pristine GaAs(110) surface, reaction H2 → H* + H* (dissociative adsorption), 1.35 nm² slab cell by r²SCAN+rVV10 -> ZPE contribution to the surface reaction barrier Ea, referenced to the adsorbed reactant -0.02 eV, zero-point correction to ETS, with the separated reactants as the zero of energy 0.04 eV, ZPE shift of the initial-state adsorption energy (before reaction) 0.06 eV, ZPE(product) − ZPE(separated reactants) 0.10 eV